Simulation summary

r2SCAN meta-GGA run on Au3Rh2Y3, film, in (10-10) orientation,, about 12 Å thick (on the ordered crystal's own axes), with Pd for the outermost Rh finished: electron work function = 3.39 eV
r2SCAN meta-GGA run on MnScSi, film, in (100) orientation,, about 8 Å thick (on the ordered crystal's own axes), with V for the outermost Mn (remark: doubtful) finished: electron work function = 3.99 eV
GGA-PBEsol run on AuGaMg6 in I4/mmm, (100) face, 9.8 Å film finished: electron work function = 3.82 eV
HSE06 hybrid DFT run on AgPd8Zn2, film, in (010) orientation,, about 10 Å thick (on the ordered crystal's own axes), with Au for the outermost Pd finished: electron work function = 4.94 eV
r2SCAN meta-GGA run on PdRh2Ru in R-3m, (11-20) face, 8.0 Å film finished: electron work function = 4.48 eV
r2SCAN meta-GGA run on CuAsO2, neutral Cu vacancy in a sheet, 32-atom cell (remark: doubtful) finished: electron work function = 5.13 eV
AM05 run on AlRu3Ta2 in P4/mmm, (101) face, 5.9 Å film finished: electron work function = 3.43 eV
mBEEF run on TaCo5Al4 in P4/mmm, (110) surface, 7.9 Å film finished: electron work function = 4.76 eV